{"formula": "Si8Ge5CSn2", "sg": "Pm", "xc": "DFT-r2SCAN", "average distance between each C atom and its closest neighbour [Å]": 1.995, "average distance between each Ge atom and its closest neighbour [Å]": 2.397}